Calculated properties

formula  case  functional  remark  F-Mg distance at the transition state (a bond that the reaction forms) [Å]  S-O distance at the transition state (a bond that the reaction forms) [Å]  S-F distance at the transition state (a bond that the reaction breaks) [Å]  lower bound on the transition state's imaginary frequency [cm-1]
bare MgO(100)  ligand transfer O* + SOF2 → O-SOF* + F*, which hands F to a top Mg atom (originally bonded to 5 O), 1.41 nm² cell  r2SCAN+rVV10  other bonds change too; the saddle may be that of another motion  1.96  1.47  4.41  76